compound; system; method; remark; result
free-standing Hf₀.₅Zr₀.₅O₂ slab (parent phase: tetragonal P42/nmc, orientation: (110), cation layers: 4); hkl in the 3.6 × 3.6 × 5.2 Å cell setting, plane-by-plane Hf/Zr alternation, pristine surfaces, symmetry enforced; PBEsol on r²SCAN+rVV10 geometries; "not checked against measurements; keeps its phase only while its symmetry is held"; "surface formation energy (mean of both faces) 2.1 J m-2; energy difference E − E_m (m: bulk monoclinic P21/c phase) 952.2 meV per cation; magnitude of the vacuum-level step across the film 0.00 eV"
a free-standing (011) film of 8 cation layers cut from polar orthorhombic (Pca21) ZrO2; polar axis c, with 1 H2O taken up on each face and 1 × (H⁺ taken off on the positive face and H⁺ added on the negative face) per 38 Å² cell; one-shot HSE06 on r²SCAN+rVV10 orbitals and geometries; not checked against measurements; "surface formation energy (mean of both faces, relative to the crystal and free H2O at 0 K) 0.7 J m-2; total energy referenced to the bulk monoclinic (P21/c) crystal and isolated H₂O molecules at T = 0 K 283.3 meV per cation; total energy of the corresponding bulk phase relative to the bulk m-phase (P21/c) 62.4 meV per cation"
freestanding HfO₂ membrane with (010) faces and 6 cation layers, derived from the monoclinic P21/c polymorph; in-plane lattice: relaxed, reference area: as cut, surfaces: bare; r²SCAN on r²SCAN+rVV10 geometries; not checked against measurements; "surface formation energy (mean of both faces) 1.5 J m-2; energy difference E − E_m (m: bulk monoclinic P21/c phase) 417.8 meV per cation; magnitude of the vacuum-level step across the film 0.00 eV"